First-principles data

Crystal & Space group & Method & Mean distance between the carbon site and the 4 closest atoms [angstrom] \\
\hline
CO2 & C2/c & PBEsol & 1.395 \\